compound, case, functional, remark, result
amorphous phase of InGaZnO4 (270 K/ps quench), "O atom (bonded to 3 In and 1 Zn at 1.98 to 2.35 Å), defect-free quenched configuration #2", r²SCAN, such values missed their lab check; a learned potential made the glass, ¹⁷O quadrupole coupling constant (C_Q) 2.76 MHz; η (EFG) 0.88
α-cristobalite SiO2(101) with 4.9 single silanols per nm², "etch step (*O)3Si(OH) + HF(g) + H2O(g) → (*O)2SiF(OH) + *OH + H2O(g) (HF breaking the Si-O back bond, with H2O as the proton's relay), 1.63 nm² cell", r2SCAN+rVV10, this method missed its lab check on barriers; a better way to the gas may need less, largest cumulative energy rise from any state to a later one on the reaction and desorption pathway 1.29 eV